Simulation summary

Task: estimate the RPBE ΔSCF on r2SCAN+rVV10 geometries result for a surface Ta atom (bonded to 5 N, and to C of the adsorbate; 0.6 Å below the adsorbate-free surface's top heavy atom; one of 2 alike) beside intact adsorbed hexafluoroacetylacetone (enol) on bare cubic TaN(100), distorted (coverage 0.65 per nm²) (remark: its lab check passed, but had no case like this; the thin slab distorts; the surface is metastable, as it has a lower form; the slab is probably too thin, so it may be 0.4 eV off; its calibration, in a metal, may not carry over).
Answer: Ta 4f7/2 binding energy (referenced to the Fermi level, calibrated to one measured line) 23.66 eV